DFT results

VFeSi2 (P21, no. 4), (100) facet, film 4.6 angstroms in thickness | DFT (PBEsol) (remark: doubtful) | surface energy per unit area: 2.19 J m-2
zinc blende TiC (F-43m, no. 216), (110) facet, film 11.7 angstroms in thickness | SevenNet-l3i5 (machine-learned potential) | surface energy per unit area: 1.75 J m-2; vs measured: TiC (Fm-3m): mean surface energy = 1.19 J/m² (polycrystal)
PdPTe (Cm, no. 8), (010) facet, film 9.1 angstroms in thickness | DFT (PBEsol) (remark: doubtful: it includes the strain energy of another functional's geometry) | surface energy per unit area: 0.78 J m-2
Cr2GaC MAX phase (P63/mmc), (11-20) surface, 7.1 Å film | DFT (PBEsol) (remark: doubtful) | surface energy per unit area: 2.80 J m-2
hcp Rh (P63/mmc), (10-11) surface, 4.2 Å film | DFT (PBE) | surface energy per unit area: 2.16 J m-2
monoclinic Ga2O3, (100) facet, film 11.9 angstroms in thickness | DFT-LDA (remark: doubtful: it includes the strain energy of another functional's geometry) | surface energy per unit area: 0.88 J m-2
bcc In, (001) facet, film 5.7 angstroms in thickness | DFT (PBE) | surface energy per unit area: 0.41 J m-2; vs measured: In (I4/mmm): mean surface energy = 0.63 J/m² (generally measured just below the melting point)
CuMgAs (P4/nmm, no. 129), (001) facet, film 18.7 angstroms in thickness | rev-vdW-DF2 (remark: doubtful: it includes the strain energy of another functional's geometry) | surface energy per unit area: 0.72 J m-2
AlCuTe2 (I-42d, no. 122), (110) facet, film 4.2 angstroms in thickness | CHGNet 0.3.0 (machine-learned potential) | surface energy per unit area: 0.21 J m-2
TaTiGeSi3 (C2, no. 5), (100) facet, film 6.3 angstroms in thickness | DFT (PBEsol) | surface energy per unit area: 2.11 J m-2
InAu2BiSb2 (R3m), (11-20) surface, 9.3 Å film | PET-OMat-S (machine-learned potential) | surface energy per unit area: 0.35 J m-2
AlGaIn3P5 (R3m, no. 160), (11-20) facet, film 6.1 angstroms in thickness | DFT (r2SCAN) | surface energy per unit area: 0.81 J m-2